Simulation summary

[r2SCAN+rVV10] monoclinic Ge1 S1 Te1 [P2_1/c]: density = 4.46 g/cm³, energy above competing phases = 11 meV/atom, cohesive energy = 3.43 eV/atom [lab value: Ge1 S1 Te1 (α): density = 5.1 g/cm³]
[DFT-r2SCAN] TiFe [Pm-3m]: density = 6.80 g/cm³, energy above competing phases = -47 meV/atom, cohesive energy = 4.90 eV/atom, states at Fermi level = 0.18 per eV per atom [lab value: density = 6.5 g/cm³ (298 K, as-cast)]
[DFT-r2SCAN] tetragonal Cu1 Pd3 Zr2 [P4mm]: density = 9.34 g/cm³, energy above competing phases = -9 meV/atom, cohesive energy = 5.26 eV/atom, states at Fermi level = 0.30 per eV per atom
[r2SCAN+rVV10] Ca3SbAs [Pmmn]: density = 3.55 g/cm³, energy above competing phases = 6 meV/atom, cohesive energy = 3.80 eV/atom
[r2SCAN+rVV10] orthorhombic Fe1 P1 Zr1 [Pnma], no spin: density = 7.19 g/cm³, cohesive energy = 5.80 eV/atom, states at Fermi level = 0.727 per eV per atom
[DFT-r2SCAN] tetragonal Al8 Fe4 Sc1 [I4/mmm]: density = 4.36 g/cm³, energy above competing phases = -30 meV/atom, cohesive energy = 4.33 eV/atom, states at Fermi level = 0.45 per eV per atom
[DFT-r2SCAN] tetragonal B1 Cu2 In1 S4 [I-4]: density = 4.53 g/cm³, energy above competing phases = 27 meV/atom, cohesive energy = 4.04 eV/atom
[DFT-r2SCAN] monoclinic Al22 Mg7 O40 [Cm]: density = 3.61 g/cm³, energy above competing phases = 41 meV/atom, cohesive energy = 6.19 eV/atom